Simulation summary

[r2SCAN+rVV10] Br8MgSn3 [C222, No. 21]: effective electron mass in the c direction = 0.20 m_e, electron effective mass along a = 0.23 m_e, me* along b = 2.2 m_e
[r2SCAN+rVV10] FrK2Ag3Bi2 [R-3m]: in-plane electron effective mass m*ab = 0.19 m_e, effective electron mass in the c direction = 0.55 m_e